Crystal  Symmetry  Case  Functional  Remark  Result
gas-phase reaction Nb(NMe2)5 → NbH(NMe2)4 + MeN=CH2  -  -  PBE0-D3(BJ)  not checked against measurements  reaction enthalpy at 298 K 159.1 kJ/mol; reaction entropy at 298 K and 1 bar 208 J/(mol K)
gaseous WH2(HCOO)Cp  -  -  ωB97X-D3(BJ)  -  dipole moment 1.80 D
amorphous In-Ga-Zn oxide (In:Ga:Zn = 3:1:2)  -  H atom (neighbours Zn at 1.92 Å (which has 5 O), In at 1.97 Å (4 O); nearest O at 2.37 and 2.57 Å) with the most spin in its sphere at interstitial H (charge 0; as H on metal; nearest metals Zn at 1.9 Å, In at 2.0 Å, Ga at 2.6 Å, In at 2.9 Å and Zn at 3.0 Å)  HSE06 on r2SCAN geometries  a learned potential made the glass; the structure isn't a minimum in HSE06; this form is never the stable one in HSE06  net s spin on the atom (in its PAW sphere) 0.219 electrons
Pt  Fm-3m  isolated 0.69 nm thick (110) slab, 5-layer slab at 300 K, current in the [1-10] direction  DFT (PBEsol)  not checked against measurements  ballistic conductance per width (Fermi level shifted by -0.2 eV) 15.2 G₀/nm; ballistic conductance per width (Fermi level shifted by -0.1 eV) 16.3 G₀/nm; ballistic conductance per width (Fermi level shifted by +0.1 eV) 16.8 G₀/nm; ballistic conductance per width (Fermi level shifted by +0.2 eV) 15.9 G₀/nm
the gas-phase ion-pair formation e⁻ + MoO2Cl(NH2) → MoO2(NH2)⁺ + Cl⁻ + e⁻  -  -  ωB97M-V//ωB97X-D3(BJ)  not checked against measurements  thermochemical threshold energy at 0 K 9.22 eV
bare (0001) surface of α-Al2O3  -  Si atom (bonded to H and 3 C) of intact adsorbed SiHMe3, coverage 0.73 × 10¹⁴ cm⁻²  r2SCAN+rVV10  at best metastable, as a reacted form is lower  bond length Si-H 1.54 Å; shortest bond length Si-C 1.85 Å; longest bond length Si-C 1.86 Å; height above the adsorbate-free surface's top heavy atom 3.1 Å
adsorbed AlH(N(CH3)2) on RuAl(100) with Al termination  -  -  r2SCAN+rVV10//rev-vdW-DF2  the same calculation in rev-vdW-DF2 missed its lab check  formation energy (against Al(s), CH4(g), NH3(g) and H2(g)) 0.68 eV
WF6 adsorbed on bare hexagonal La2O3(0001)  -  coverage 0.83 per nm², intact  r2SCAN+rVV10  a bond of the surface opens  net Bader charge on the adsorbate -0.67 e; vacuum level shift on adsorption 1.26 eV
amorphous oxide with a metal composition of In:Ga:Zn = 2:1:1  -  Ga atom (with a share of the trapped electrons; neighbours O at 1.87, 1.90 and 1.98 Å; nearest metal In at 2.75 Å; 1.54 Å from the defect) at an O vacancy (charge 0; the missing O was bonded to 1 In, 1 Ga and 1 Zn; nearest metals Ga at 1.5 Å, In at 1.7 Å, Zn at 2.0 Å, Ga at 3.1 Å and Zn at 3.5 Å)  r2SCAN meta-GGA  such values missed their lab check; a learned potential made the glass  quadrupole coupling C_Q of ⁷¹Ga 19.6 MHz; field-gradient asymmetry η 0.52
cubic SiC (3C, F-43m) with 3.7% of the carbon atoms replaced by tin (1.8×10²¹ cm⁻³)  -  periodically repeated neutral dopants, lattice constants fixed at the undoped r2SCAN values  r2SCAN meta-GGA  not checked against measurements  mean linear lattice strain if the cell were freed 1.473 %; linear lattice strain per dopant density 8.22 Å³; calculated change in the band gap from the dopants' lattice strain alone 0.029 eV
solid gallium acetylacetonate (Ga(acac)3)  -  molecular crystal, sp. gr. P21/c, Z(primitive) = 4, assumed isotypic with the Al analogue  r2SCAN-D4//rev-vdW-DF2  the same calculation in rev-vdW-DF2 missed its lab check on differences between like compounds  static sublimation energy (no vibrations) 135.7 kJ/mol; sublimation enthalpy at 298 K 130.6 kJ/mol; D4 dispersion part of the static sublimation energy 81.7 kJ/mol
electron-impact ion-pair formation from gas-phase GeOCl2 giving GeCl2⁺ and O⁻  -  -  CCSD(T)//ωB97X-D3(BJ)  not checked against measurements  thermochemical threshold energy at 0 K 12.19 eV